PET-OMAD-S (machine-learned potential) predicts that SnPbSi2Ge4 in P3m1 (2 + 2 superlattice) has a volume of 25.5 Å³/atom.